Compound; System; Theory; Remark; Result
Si-O bond scission in Si(CH₃)(OH)₂-OSiH₃ (low-k SiCOH cluster model) by aqueous HF₂⁻ in the presence of NH₄⁺; extra explicit H2O: 3, etchant: 1 mol/L, preassociated, mechanism: associative; PBE0-D3(BJ)/SMD//B3LYP-D4; "this method missed its lab check; the change with temperature is unreliable"; log10 of the reaction rate per bond in 1/s from the Eyring equation at 80 °C with the preassociated etchant complex at 1 M 0.7
Si–N bond cleavage in SiH₂(NH₂)–NHSiH₃ (cluster model of H-rich nitride or polysilazane) by H₃PO₄ in aqueous solution; 3 extra explicit H2O, [etchant] = 1 M, associative pathway; PBE0-D3(BJ)/SMD//B3LYP-D4; "this method missed its lab check; the change with temperature is unreliable; probably overstates the barrier, as another protonated group would leave first; ωB97M-V's Si-N barriers are far below those from measured etch rates"; "log₁₀(k_TST/s⁻¹) per bond (80 °C, [etchant] = 1 M) 8.1; log₁₀(k_TST/s⁻¹) per bond (160 °C, [etchant] = 1 M) 9.0"
the aqueous oxidation of the Si-Si bond of SiF-Si across the dimer of a nine-atom cage cut from Si(100) and capped with H (a cluster model of silicon) by HO2⁻; 3 further explicit waters, etchant at 1 mol/L, multistep oxidation; r2SCAN-D4/SMD//B3LYP-D4; "this method missed its lab check; the change with temperature is unreliable"; log₁₀(k_TST/s⁻¹) per bond (80 °C, [etchant] = 1 M) 6.0
water attack facilitated by H₂SO₄(aq) on the SiN_x model cluster Si(NH₂)₃-NHSiH₃ with rupture of the Si–N bond; extra explicit H2O: 3, etchant: 1 mol/L, preassociated, mechanism: associative; ωB97M-V/C-PCM//B3LYP-D4; "this method missed its lab check; the change with temperature is unreliable; probably overstates the barrier, as another protonated group would leave first; another path, with a much lower barrier, may be taken instead; ωB97M-V's Si-N barriers are far below those from measured etch rates"; "log10 of the reaction rate per bond in 1/s from the Eyring equation at 80 °C with the preassociated etchant complex at 1 M 7.4; log10 of the reaction rate per bond in 1/s from the Eyring equation at 160 °C with the preassociated etchant complex at 1 M 8.4"
aqueous cleavage of the In-O bond of In(OH)2(H2O)-OZn(OH)(H2O)2 (a cluster model of an oxide of In, Ga, Zn or Sn, such as IGZO or ITO) by acid hydrolysis with H3O⁺; 3 more waters included explicitly, 1 mol dm⁻³ etchant, proceeds by hydrolysis; LC-ωPBE-D3(BJ)/SMD//B3LYP-D4; "this method missed its lab check; the change with temperature is unreliable; the metal has fewer neighbors than in many solids, so may react far more easily than its film; the metal may hold too few waters; ωB97M-V's barriers on metals are below measured ones; forms with a further bridge, which can be much lower, were left out"; "log₁₀(k_TST/s⁻¹) per bond (80 °C, [etchant] = 1 M) 5.4; log₁₀(k_TST/s⁻¹) per bond (160 °C, [etchant] = 1 M) 6.6"
aqueous oxidation of the Si-Si bond of SiH-Si at a corner of a ten-atom cage cut from silicon and capped with H, as on a (111) face (a cluster model of silicon) by HO2⁻; explicit solvation by 3 extra waters, 1 molar etchant, oxidation in more than one elementary step; ωB97M-V/C-PCM//B3LYP-D4; "this method missed its lab check; the change with temperature is unreliable"; log₁₀(k_TST/s⁻¹) per bond (80 °C, [etchant] = 1 M) 5.3
Ga–O bond cleavage in GaF₂(H₂O)-OGa(OH)₂(H₂O) (a cluster model of Ga₂O₃) by H₂O₂ in aqueous solution with the reagent's O–O bond left intact; microsolvated by 3 extra waters, 1 mol/L etchant, metal binds the entering ligand first; PBE0-D3(BJ)/SMD//B3LYP-D4; "this method missed its lab check; the change with temperature is unreliable; the metal has fewer neighbors than in many solids, so may react far more easily than its film; the metal may hold too few waters; ωB97M-V's barriers on metals are below measured ones; forms with a further bridge, which can be much lower, were left out"; log₁₀(k_TST/s⁻¹) per bond (80 °C, [etchant] = 1 M) 5.2
the aqueous cleavage of the Si-C bond of Si(OH)3-CH2OH (a cluster model of a low-k film, as made or after a plasma) by water; 3 further explicit waters, in pure water, associative path; DLPNO-CCSD(T)/CBS//B3LYP-D4 plus ωB97M-V/SMD solvation; "this method missed its lab check; the change with temperature is unreliable"; "log10 k (Eyring, per bond, k in s⁻¹, 80 °C, pure water) -14.7; log10 k (Eyring, per bond, k in s⁻¹, 160 °C, pure water) -11.3"
the aqueous cleavage of the In-As bond of In(OH)2(H2O)-AsH2 (a cluster model of InAs) by acid hydrolysis with H3O⁺; 3 further explicit waters, etchant at 1 mol/L, hydrolysis; r2SCAN-D4/SMD//B3LYP-D4; "this method missed its lab check; the change with temperature is unreliable; the metal has fewer neighbors than in many solids, so may react far more easily than its film; the metal may hold too few waters; ωB97M-V's barriers on metals are below measured ones"; "log₁₀(k_TST/s⁻¹) per bond (80 °C, [etchant] = 1 M) -0.9; log₁₀(k_TST/s⁻¹) per bond (160 °C, [etchant] = 1 M) 1.6"
Ti–N bond cleavage in Ti(OH)₃-NH₂ (a cluster model of an oxidized titanium nitride surface) by HF in aqueous solution; microsolvated by 3 extra waters, 1 mol/L etchant, metal binds the entering ligand first; PBE0-D3(BJ)/SMD//B3LYP-D4; "this method missed its lab check; the change with temperature is unreliable; the metal has fewer neighbors than in many solids, so may react far more easily than its film; the metal may hold too few waters; ωB97M-V's barriers on metals are below measured ones"; log₁₀(k_TST/s⁻¹) per bond (80 °C, [etchant] = 1 M) 8.7
wet-etch step in which HBr in water breaks the Ga-N bond of the GaN cluster model Ga(OH)₂(H₂O)-NHGa(OH)₂(H₂O); 3 additional explicit water molecules, 1 M preassociated etchant, incoming ligand binds to the metal first; r2SCAN-D4/SMD//B3LYP-D4; "this method missed its lab check; the change with temperature is unreliable; the metal has fewer neighbors than in many solids, so may react far more easily than its film; the metal may hold too few waters; ωB97M-V's barriers on metals are below measured ones; forms with a further bridge, which can be much lower, were left out"; log10 of the reaction rate per bond in 1/s from the Eyring equation at 80 °C with the preassociated etchant complex at 1 M 4.3
Si-O cleavage by aqueous acetic acid in a Si(OH)₃-OSiH₃ cluster representing SiO₂; 3 extra explicit H2O, [etchant] = 1 M, associative pathway; LC-ωPBE-D3(BJ)/SMD//B3LYP-D4; "this method missed its lab check; the change with temperature is unreliable"; log₁₀(k_TST/s⁻¹) per bond (80 °C, [etchant] = 1 M) -0.8
Ge-O scission by HCl (aqueous, Ge cluster model GeH₂(GeH₃)-OH); extra explicit H2O: 3, etchant: 1 mol/L, preassociated, mechanism: associative; LC-ωPBE-D3(BJ)/SMD//B3LYP-D4; "this method missed its lab check; the change with temperature is unreliable"; log10 of the reaction rate per bond in 1/s from the Eyring equation at 80 °C with the preassociated etchant complex at 1 M 8.0
reaction in water in which HF, acting with acetic acid, cleaves the Si–Ge bond of a Si(GeH₃)(OH)₂-GeH₃ cluster used to model SiGe; extra explicit H2O: 3, etchant: 1 mol/L, preassociated, mechanism: associative; r2SCAN-D4/SMD//B3LYP-D4; "this method missed its lab check; the change with temperature is unreliable; ωB97M-V's barriers for Ge and SiGe are far above those from measured etch rates"; log10 of the reaction rate per bond in 1/s from the Eyring equation at 80 °C with the preassociated etchant complex at 1 M 4.1
aqueous cleavage of the Si-Si bond of SiH2(OH)-SiH2CH3 (a cluster model of carbon-doped silicon) by OH⁻; 3 extra explicit H2O, [etchant] = 1 M, associative pathway; DLPNO-CCSD(T)/CBS//B3LYP-D4 plus ωB97M-V/SMD solvation; "this method missed its lab check; the change with temperature is unreliable"; log₁₀(k_TST/s⁻¹) per bond (80 °C, [etchant] = 1 M) 3.4
H₃O⁺-assisted cleavage of the Si-O bond in the HSQ model cluster SiH₃-OSiH₃ by aqueous HF; extra explicit H2O: 3, etchant: 1 mol/L, preassociated, mechanism: associative; PBE0-D3(BJ)/SMD//B3LYP-D4; "this method missed its lab check; the change with temperature is unreliable"; log10 of the reaction rate per bond in 1/s from the Eyring equation at 80 °C with the preassociated etchant complex at 1 M 3.3
hydrolysis of Si(OSiH₃)₂(NH₂)-OSiH₃ (a SiON cluster model) at the Si-O bond by liquid water; 3 additional explicit water molecules, pure water, associative mechanism; r2SCAN-D4/SMD//B3LYP-D4; "this method missed its lab check; the change with temperature is unreliable"; "log10 k (Eyring, per bond, k in s⁻¹, 80 °C, pure water) 1.6; log10 k (Eyring, per bond, k in s⁻¹, 160 °C, pure water) 1.6"
the aqueous oxidation of the Ge-H bond of GeH(GeH3)2-H (a cluster model of germanium) by H2O2; no further explicit waters, etchant at 1 mol/L, one-step oxidation; ωB97M-V/C-PCM//B3LYP-D4; "this method missed its lab check; the change with temperature is unreliable; a closed shell was kept, though an open one is lower; B3LYP-D4 and ωB97M-V disagree, so the saddle may be misplaced; probably too high, as this functional overestimates saddles with a long O-O bond; ωB97M-V's barriers for Ge and SiGe are far above those from measured etch rates"; log₁₀(k_TST/s⁻¹) per bond (80 °C, [etchant] = 1 M) -13.3
NH₂O⁻-mediated Si–O bond scission in aqueous Si(CH₃)₃-OSi(OH)₃ (a molecular model of a silylated oxide or low-dielectric-constant film); 3 extra explicit H2O, [etchant] = 1 M, associative pathway; LC-ωPBE-D3(BJ)/SMD//B3LYP-D4; "this method missed its lab check; the change with temperature is unreliable"; log₁₀(k_TST/s⁻¹) per bond (80 °C, [etchant] = 1 M) -1.3
the aqueous cleavage of the Si-H bond of Si(OSiH3)3-H (a cluster model of silicon's native oxide) by HF with acetic acid; 3 further explicit waters, etchant at 1 mol/L, its parts already together, associative path; ωB97M-V/C-PCM//B3LYP-D4; "this method missed its lab check; the change with temperature is unreliable"; log10 of the reaction rate per bond in 1/s from the Eyring equation at 80 °C with the preassociated etchant complex at 1 M -2.8
aqueous cleavage of the Si-O bond of Si(OH)3-OCH3 (a cluster model of deposited SiO2) by F⁻; 3 extra explicit H2O, [etchant] = 1 M, associative pathway; LC-ωPBE-D3(BJ)/SMD//B3LYP-D4; "this method missed its lab check; the change with temperature is unreliable"; log₁₀(k_TST/s⁻¹) per bond (80 °C, [etchant] = 1 M) -0.6
cleavage of the Si–N bond of SiF₂-NH in cyclic SiF₂NH(SiH₂NH)₂, a cluster model for silicon nitride, by aqueous OH⁻; 3 extra explicit H2O, [etchant] = 1 M, associative pathway; r2SCAN-D4/SMD//B3LYP-D4; "this method missed its lab check; the change with temperature is unreliable; ωB97M-V's Si-N barriers are far below those from measured etch rates"; log₁₀(k_TST/s⁻¹) per bond (80 °C, [etchant] = 1 M) 3.9
the aqueous oxidation of the Ge-Ge bond of GeH(SiH3)2-GeH3 (a cluster model of SiGe) by peracetic acid; 3 further explicit waters, etchant at 1 mol/L, one-step oxidation; r2SCAN-D4/SMD//B3LYP-D4; "this method missed its lab check; the change with temperature is unreliable; B3LYP-D4 and ωB97M-V disagree, so the saddle may be misplaced; ωB97M-V's barriers for Ge and SiGe are far above those from measured etch rates"; log₁₀(k_TST/s⁻¹) per bond (80 °C, [etchant] = 1 M) -3.1
Ga–N bond rupture by aqueous HF attack on the [Ga(OH)₃–NH₂]⁻ cluster used to model GaN in alkali; microsolvated by 3 extra waters, 1 mol/L etchant, metal binds the entering ligand first; LC-ωPBE-D3(BJ)/SMD//B3LYP-D4; "this method missed its lab check; the change with temperature is unreliable; the metal has fewer neighbors than in many solids, so may react far more easily than its film; the metal may hold too few waters; ωB97M-V's barriers on metals are below measured ones"; log₁₀(k_TST/s⁻¹) per bond (80 °C, [etchant] = 1 M) 10.3
the aqueous cleavage of the Si-N bond of Si(NH2)(OH)2-NHSiH3 (a cluster model of silicon nitride) by HF; 3 further explicit waters, etchant at 1 mol/L, associative path; DLPNO-CCSD(T)/CBS//B3LYP-D4 plus ωB97M-V/SMD solvation; "this method missed its lab check; the change with temperature is unreliable; probably overstates the barrier, as another protonated group would leave first; ωB97M-V's Si-N barriers are far below those from measured etch rates"; log₁₀(k_TST/s⁻¹) per bond (80 °C, [etchant] = 1 M) 2.5
aqueous cleavage of the Si-Si bond of SiH(OH)-SiH2 in the ring SiH(OH)(SiH2)4 (a cluster model of amorphous silicon) by HF; 3 extra explicit H2O, [etchant] = 1 M, associative pathway; r2SCAN-D4/SMD//B3LYP-D4; "this method missed its lab check; the change with temperature is unreliable"; log₁₀(k_TST/s⁻¹) per bond (80 °C, [etchant] = 1 M) 1.1
Si-N bond breaking by H2O (aqueous, Si3N4 cluster model Si(NH₂)₂F-NHSiH₃); 2 additional explicit water molecules, pure water, associative mechanism; LC-ωPBE-D3(BJ)/SMD//B3LYP-D4; "this method missed its lab check; the change with temperature is unreliable; ωB97M-V's Si-N barriers are far below those from measured etch rates"; "log10 k (Eyring, per bond, k in s⁻¹, 80 °C, pure water) 1.9; log10 k (Eyring, per bond, k in s⁻¹, 160 °C, pure water) 2.0"
silicon–bromine bond cleavage by HF in aqueous media on a halogen-etched silicon surface modeled as a Si(SiH₃)₃–Br cluster; 2 extra explicit H2O, [etchant] = 1 M, associative pathway; LC-ωPBE-D3(BJ)/SMD//B3LYP-D4; "this method missed its lab check; the change with temperature is unreliable"; log₁₀(k_TST/s⁻¹) per bond (80 °C, [etchant] = 1 M) 3.3
the aqueous oxidation of the Si-Si bond of SiH2(SiH3)-SiH3 (a cluster model of silicon) by H2O2 with HF; 3 further explicit waters, etchant at 1 mol/L, its parts already together, one-step oxidation; ωB97M-V/C-PCM//B3LYP-D4; "this method missed its lab check; the change with temperature is unreliable"; log10 of the reaction rate per bond in 1/s from the Eyring equation at 80 °C with the preassociated etchant complex at 1 M -8.7
Ge-Ge bond cleavage by F⁻ in the germanium cluster model Ge(GeH₃)F₂-GeH₃ in water; 3 extra explicit H2O, [etchant] = 1 M, associative pathway; LC-ωPBE-D3(BJ)/SMD//B3LYP-D4; "this method missed its lab check; the change with temperature is unreliable; B3LYP-D4 and ωB97M-V disagree, so the saddle may be misplaced; ωB97M-V's barriers for Ge and SiGe are far above those from measured etch rates"; log₁₀(k_TST/s⁻¹) per bond (80 °C, [etchant] = 1 M) -10.7
the aqueous cleavage of the Ge-H bond of GeH(GeH3)2-H (a cluster model of germanium) by HF; 3 further explicit waters, etchant at 1 mol/L, direct path with no adduct; ωB97M-V/C-PCM//B3LYP-D4; "this method missed its lab check; the change with temperature is unreliable; ωB97M-V's barriers for Ge and SiGe are far above those from measured etch rates"; log₁₀(k_TST/s⁻¹) per bond (80 °C, [etchant] = 1 M) -11.4
the aqueous oxidation of the Si-Si bond of SiH2(OH)-SiH2BH3⁻ (a cluster model of boron-doped silicon) by HO2⁻; 3 further explicit waters, etchant at 1 mol/L, multistep oxidation; ωB97M-V/C-PCM//B3LYP-D4; "this method missed its lab check; the change with temperature is unreliable; continuum solvation is poor at so high a charge"; log₁₀(k_TST/s⁻¹) per bond (80 °C, [etchant] = 1 M) 3.9